Calculated properties

| compound | case | method | remark | ΔIP vs. bare film (bulk VBM reference, mean of both surfaces) [eV] |
|---|---|---|---|---|
| free-standing HfO₂ slab (parent phase: polar orthorhombic Pca21, orientation: (010), cation layers: 6) | polar c axis, coverage of 2 HF per 26 Å² on each face | HSE06 on r2SCAN+rVV10 geometries | not checked against measurements; the bare film is only metastable; sensitive to the arrangement of H | 0.23 |
| antipolar o-Hf₀.₅Zr₀.₅O₂ (100) film (Pbca, freestanding, 6 cation layers thick) | indexed with a = 10.0 Å, b = 5.2 Å, c = 5.1 Å, alternating Hf/Zr layers, coverage of 1 H₂O per 27 Å² surface cell on each side | r2SCAN+rVV10 | not checked against measurements; the bare film is only metastable; sensitive to the arrangement of H | -0.87 |
| free-standing ZrO₂ slab (parent phase: polar orthorhombic Pca21, orientation: (101), cation layers: 4) | polarization along c, per 37 Å² cell: 3 H₂O on each side, 1 H⁺ removed from the positive side and added to the negative side | HSE06 on r2SCAN+rVV10 geometries | not checked against measurements; the bare film is only metastable; sensitive to the arrangement of H | -0.59 |